SiO₂ on Si(001), model 2, Si dangling bond (backed by three Si, a centre of the Pb family) near the interface, 1.1 Å into the Si from interface 1, total charge 0, reaction: Si-H → bare Si + H in a nearby bond by RPBE (remark: one path at one site in one model; the same calculation in HSE06 missed its lab check) → energy barrier from the initial state to the transition state 2.43 eV, activation energy of the reverse reaction 0.61 eV, EFS − EIS 1.82 eV
an O vacancy near the interface of SiO2 on the polar faces of 4H-SiC (model 3), 0.6 Å into the amorphous SiO2 from interface 1, the Si face, (0001), of 4H-SiC against SiO2, total charge 0, reaction: Si-Si + H2 → Si-H + H-Si by r2SCAN meta-GGA (remark: one path at one site in one model; not checked against measurements) → energy barrier from the initial state to the transition state 2.63 eV, activation energy of the reverse reaction 1.29 eV, EFS − EIS 1.34 eV